Within PBE0-D3(BJ)/SMD//B3LYP-D4 with no outer waters, the aqueous conversion of [La(NH3)(H2O)7]³⁺ (square antiprismatic, singlet) to [La(NH3)(H2O)8]³⁺ (tricapped trigonal prismatic, singlet) (balanced by liquid water) (remark: not checked against measurements) is found to have a Gibbs energy change under standard-state conditions at 25 °C of 7.4 kJ/mol.
Within r²SCAN-D4//ωB97X-D3(BJ), the gas-phase dissociative ionization e⁻ + ZrMeCl2 → ZrCl2⁺ + CH3 + 2 e⁻ (remark: not checked against measurements) is found to have a thermochemical threshold at 0 K of 10.18 eV.
Within transition-state theory on r²SCAN+rVV10 (no better than guessing on published processes), the initial uptake of tricarbonyl(trimethylenemethane)ruthenium after the inhibitor 3-hexyne (100 Pa; a layer with a one-molecule gap in each cell wherever it stays) on clean cobalt (0001) versus OH-terminated amorphous SiO2 (4.1 OH/nm²) (precursor at 10 Pa) (remark: this method missed its lab check on sticking probabilities; first steps on ideal surfaces, not a film's selectivity; one patch of a glass that a learned potential made; the limits are for a further step that takes 1 s or no time; the reference surface relaxed to a lower form; the slab has a lower form; this approach missed its lab check on selectivity; uptake on Co(0001) is rough) is found to have a lower estimate of log10 of the relative uptake rate, Co(0001) vs. SiO2, at T = 250 °C of 1.3, a lower estimate of log10 of the relative uptake rate, Co(0001) vs. SiO2, at T = 350 °C of 1.1, an upper estimate of log10 of the uptake rate on Co(0001) relative to SiO2 at 250 °C of 2.8 and an upper estimate of log10 of the uptake rate on Co(0001) relative to SiO2 at 350 °C of 4.4.
Within ωB97M-V with measured sublimation enthalpies and rev-vdW-DF2's formation energy of the solid, Co(CO)4(g) + SiH2I2(g) → CoSi(s) + 4 CO(g) + 2 HI(g) (remark: this method missed its lab check) is found to have a reaction enthalpy ΔH at T = 298 K of -0.06 eV.